Simulation summary

Task: estimate the PET-OMat-S (machine-learned potential) result for rhombohedral ScBi2FeO6 [R3] ((0001) biaxial strain, ε = -0.5%).
Answer: total energy per atom referenced to zero strain 0.555 meV/atom and ⟨σ∥⟩ (tension positive) -1.363 GPa

Task: estimate the bond-order (force field) result for orthorhombic Cd3Se2Te [Cmc2_1] ((010) biaxial strain, ε = +2%).
Answer: total energy per atom referenced to zero strain 6.131 meV/atom and ⟨σ∥⟩ (tension positive) 1.608 GPa

Q: What does DFT (PBEsol) give for LaSi2NbO8 [I-4m2] (+0.8% biaxial strain in the (100) plane)?
A: The total energy per atom referenced to zero strain is 1.910 meV/atom and the ⟨σ∥⟩ (tension positive) is 3.551 GPa.

Task: estimate the MACE-MPA-0 (machine-learned potential) result for trigonal EuGeN2 [P3m1] (+1.2% [1-100] uniaxial strain) (remark: doubtful: it relaxed to a cell whose proportions differ from the given one's by over 8%).
Answer: total energy per atom referenced to zero strain 0.565 meV/atom and uniaxial stress (+ tensile, − compressive) 0.899 GPa

Task: estimate the PET-OMAD-S (machine-learned potential) result for monoclinic Ta2WPtSi4 [Pm] (-1.5% [010] uniaxial strain).
Answer: total energy per atom referenced to zero strain 1.282 meV/atom and uniaxial stress (+ tensile, − compressive) -1.899 GPa

Task: estimate the PET-OMAD-S (machine-learned potential) result for tetragonal Tl2Ba2CuO6 ((100) biaxial strain, ε = -1.5%).
Answer: total energy per atom referenced to zero strain 3.017 meV/atom and ⟨σ∥⟩ (tension positive) -2.027 GPa

Q: What does r2SCAN meta-GGA give for GaPO4 [I-4] (+3.6% uniaxial strain along [110], other dimensions held)?
A: The total energy per atom referenced to zero strain is 1.920 meV/atom and the uniaxial stress (+ tensile, − compressive) is 1.570 GPa.

Task: estimate the PET-OMat-S (machine-learned potential) result for trigonal Mg3Li2Au [P-3m1] (+1.5% (10-10) biaxial strain, out-of-plane dimension fixed).
Answer: total energy per atom referenced to zero strain 2.562 meV/atom and ⟨σ∥⟩ (tension positive) 1.456 GPa

Q: What does PBE+D3(BJ) give for BiVS4 [P2/m] (-1.5% uniaxial strain along [010])?
A: The total energy per atom referenced to zero strain is 1.585 meV/atom and the uniaxial stress (+ tensile, − compressive) is -1.562 GPa.

Q: What does GFN1-xTB (tight binding) give for trigonal InAl2P3 [P3m1] (+1% [1-100] uniaxial strain)?
A: The total energy per atom referenced to zero strain is 0.596 meV/atom and the uniaxial stress (+ tensile, − compressive) is 0.831 GPa.

Q: What does EAM (force field) give for bcc Nb ((001) biaxial strain, ε = +0.75%)?
A: The total energy per atom referenced to zero strain is 1.362 meV/atom and the ⟨σ∥⟩ (tension positive) is 1.569 GPa.

Task: estimate the PET-MAD-S 1.6 (machine-learned potential) result for trigonal AgCu2Au [P3m1] ((10-10) biaxial strain, ε = -2.4%).
Answer: total energy per atom referenced to zero strain 9.178 meV/atom and ⟨σ∥⟩ (tension positive) -4.187 GPa

Task: estimate the DFT (PBE) result for monoclinic SnSi5Ge6 [Pm] (shear strain of +5.4% between the [010] and [100] directions).
Answer: total energy per atom referenced to zero strain 10.94 meV/atom and shear stress 2.801 GPa

Q: What does BKS (force field) give for hexagonal SiO2 [P6_422] ((0001) biaxial strain, ε = -2.4%)?
A: The total energy per atom referenced to zero strain is 7.883 meV/atom and the ⟨σ∥⟩ (tension positive) is -3.810 GPa.

Q: What does rev-vdW-DF2 give for BiSbTe3 [P3m1] (+4.5% uniaxial strain along [11-20], other dimensions held)?
A: The total energy per atom referenced to zero strain is 13.90 meV/atom and the uniaxial stress (+ tensile, − compressive) is 2.787 GPa.

Task: estimate the PET-OMat-S (machine-learned potential) result for trigonal Si3C2Sn [P3m1] ((0001) biaxial strain, ε = -2.4%).
Answer: total energy per atom referenced to zero strain 11.07 meV/atom and ⟨σ∥⟩ (tension positive) -4.622 GPa

Task: estimate the Stillinger-Weber (force field) result for monoclinic Hg3Zn5Se8 [Pm] ((001) biaxial strain, ε = +2%).
Answer: total energy per atom referenced to zero strain 6.935 meV/atom and ⟨σ∥⟩ (tension positive) 2.229 GPa

Task: estimate the AM05 result for tetragonal SnGeTe2 [P4/mmm] ((001) biaxial strain, ε = +3%).
Answer: total energy per atom referenced to zero strain 21.17 meV/atom and ⟨σ∥⟩ (tension positive) 3.616 GPa

Task: estimate the PET-OMat-S (machine-learned potential) result for monoclinic Co3NiSi8 [C2/m] (-1% [100] uniaxial strain).
Answer: total energy per atom referenced to zero strain 0.778 meV/atom and uniaxial stress (+ tensile, − compressive) -1.962 GPa

Task: estimate the GFN1-xTB (tight binding) result for monoclinic In2PAs [Cm] (+2% [100] uniaxial strain).
Answer: total energy per atom referenced to zero strain 1.932 meV/atom and uniaxial stress (+ tensile, − compressive) 1.149 GPa

Task: estimate the PET-OMat-S (machine-learned potential) result for CdMnSe2 [C2/m] (+1% biaxial strain in the (010) plane).
Answer: total energy per atom referenced to zero strain 1.248 meV/atom and ⟨σ∥⟩ (tension positive) 0.885 GPa

Q: What does DFT (PBE) give for orthorhombic SrHfO3 [Cmcm] (-1% [100] uniaxial strain)?
A: The total energy per atom referenced to zero strain is 1.264 meV/atom and the uniaxial stress (+ tensile, − compressive) is -2.714 GPa.

Q: What does HSE06 hybrid DFT give for monoclinic KFeTe2 [C2/c] ((010) biaxial strain, ε = +1.5%) (remark: doubtful: it includes the strain energy of another functional's geometry)?
A: The total energy per atom referenced to zero strain is -5.032 meV/atom.

Task: estimate the PBE+D3(BJ) result for α-SnO (+1.5% (001) biaxial strain, out-of-plane dimension fixed).
Answer: total energy per atom referenced to zero strain 4.130 meV/atom and ⟨σ∥⟩ (tension positive) 2.463 GPa